Computed values

unsupported 6-cation-layer ZrO2 (010) slab cleaved from the antipolar Pbca phase, indexed on a 10.1 × 5.3 × 5.1 Å cell, with 2 HF taken up on each face per 51 Å² cell by r²SCAN+rVV10 (remark: not checked against measurements) → average M–OH bond length for surface OH coordinated to 2 cations 2.19 Å, mean Bader charge of surface μ_2-OH -0.66 e
unsupported ultrathin film of alpha-phase Ga2O3 (corundum, R-3c) consisting of 10 cation layers parallel to (10-10), indexed on a 5.0 × 5.0 × 13.4 Å cell, with 3 H2O taken up on each face per 67 Å² cell by r²SCAN+rVV10 (remark: not checked against measurements) → average M–OH bond length for surface OH coordinated to 2 cations 1.95 Å, mean Bader charge of surface μ_2-OH -0.64 e, average M–OH bond length for surface OH coordinated to 3 cations 2.09 Å, mean Bader charge of surface μ_3-OH -0.67 e
a free-standing (111) film of 5 cation layers cut from cubic (Fm-3m) HfO2, with 2 H2O taken up on each face per 44 Å² cell by r²SCAN+rVV10 (remark: not checked against measurements; the film left that phase as it relaxed, and what it became depends on the search; sensitive to the arrangement of H) → mean d(cation–OH) for OH bonded to 2 cations on the face with lower E_vac 2.12 Å, average Bader charge q(OH) at sites with 2 nearest-neighbour cations on the face of lower vacuum level -0.68 e, mean d(cation–OH) for OH bonded to 3 cations on the face with lower E_vac 2.31 Å, average Bader charge q(OH) at sites with 3 nearest-neighbour cations on the face of lower vacuum level -0.68 e
polar o-phase (Pca21) Hf0.5Zr0.5O2 (111) film with 10 layers of metal ions and vacuum on both sides, polar axis c, Hf and Zr in alternate planes, with 4 H2O taken up on each face and 1 × (H⁺ taken off on the positive face and H⁺ added on the negative face) per 45 Å² cell by r²SCAN+rVV10 (remark: not checked against measurements) → mean length of the bonds from OH to its 2 coordinating metal ions at the negative polar termination 2.21 Å, average Bader charge of OH coordinated to 2 cations on the negatively polarized surface -0.70 e, mean Bader charge of H2O bound to no cations (at the polarization's negative face) -0.02 e, average cation–H2O bond length for 1-fold coordinated H2O on the negative polar surface 2.32 Å, mean net charge from Bader analysis of H2O with 1 cation neighbour on the polarisation's negative face 0.01 e